Computed values

* Cd₂BiCl (R3m): RPBE volume 39.8 Å³/atom
* CdBrI, nanosheet, in-plane ε_xx = ε_yy = +1.6%: PET-OMat-S (machine-learned potential) energy relative to the unstrained cell 2.586 meV/atom, mean in-plane stress, positive in tension 0.488 N/m
* La₂TiBiO₆ (P4/mmm): DFT (PBEsol) density of states within about 0.2 eV of the Fermi level 0.593 states/eV per atom
* SrPbHf₂O₆ (P4/mmm), fixed SrPbTi₂O₆ cell: optB88-vdW (remark: doubtful) hole mass (harmonic mean over directions) 1.553 m_e
* Li2MnF6 (P-31m): DFT (PBE) (remark: doubtful: it includes the strain energy of another functional's geometry) energy relative to the P-3m1 structure -3.75 meV/atom
* In₂GaAl₂N₅ (R3m): PBE+D3 (remark: doubtful: it includes the strain energy of another functional's geometry) formation energy -0.58 eV/atom
* Rb₂Ca₂Cl₅Br (Cmmm): PET-MAD-S 1.6+D3(BJ) (machine-learned potential) volume 31.3 Å³/atom
* TaSbO₅ (Pm), -1.5% (001) biaxial strain: HSE06@PBE theoretical band gap 3.35 eV
* RuCuAl₂ (Cmme), +2.4% strain applied along the [100] axis: vdW-DF-C09 density of states within about 0.2 eV of the Fermi level 0.519 states/eV per atom, energy relative to the unstrained cell 7.351 meV/atom, uniaxial stress, positive in tension 6.737 GPa
* ZrSi₃Ge₄ (P3m1): DFT (PBEsol) volume 22.8 Å³/atom
* 3R-WS2 (R3m): PET-OMAD-S+D3(BJ) (machine-learned potential) lowest optical phonon at the zone centre (negative if imaginary) 290.2 cm⁻¹
* rhombohedral lanthanum orthoferrite (R3̄c): DFT (PBE) largest spin moment on one atom 3.625 μB; vs measured: LaFeO3 (orthorhombic perovskite, Pnma): ordered moment 4.4 μB (for Fe, neutron diffraction)
* Sn₂STe (P4/mmm): SevenNet-l3i5 (machine-learned potential) volume 28.8 Å³/atom
* TaVO5 (I4mm): DFT (PBEsol) theoretical band gap 0.15 eV
* Sn₂GeSiO₈ (Cmmm), -1% (010) biaxial strain: WC theoretical band gap 1.66 eV
* Mn3Co3C8 (R-3m): DFT (PBE) volume 9.1 Å³/atom
* CuF2 (P42/mnm), -1.2% biaxial strain in the (001) plane: DFT (PBEsol) lattice constant a 4.604 Å, lattice constant c 3.136 Å, density 5.072 g/cm³, mean distance to the nearest neighbour 1.976 Å, shortest distance from F to its first shell of neighbours 1.976 Å, longest distance from F to its first shell of neighbours 2.024 Å; vs measured: unstrained CuF2 (P21/c): density 4.85 g/cm³
* HfSnO₄ (Pmc2₁), fixed HfTiO₄ cell: DFT-LDA mean distance to the nearest neighbour 1.953 Å, mean distance from the Sn site to its 5 nearest neighbours 2.003 Å
* HfMoO₅ (Pm), (001) in-plane biaxial strain of +3%, no out-of-plane cell relaxation: DFT (PBE) hole mass (harmonic mean over directions) 2.325 m_e, energy relative to the unstrained cell 21.30 meV/atom, mean in-plane stress, positive in tension 7.625 GPa
* MnFe3Pd2Pt2 (P4mm), -1.2% uniaxial strain along [001]: DFT (PBE) net magnetic moment 1.76 μB/atom
* ZnGeO₂ (Pnma), fixed SnGeO₂ cell: DFT-LDA theoretical smallest direct gap 1.334 eV
* vanadium ditelluride, nanosheet: DFT (PBEsol) work function 5.06 eV
* Cd4HgTe5 (Cm): Stillinger-Weber (force field) bulk modulus 43 GPa
* MgCdCu4Si2Se8 (Pm), +2% biaxial strain in the (001) plane: DFT (PBEsol) volume 22.3 Å³/atom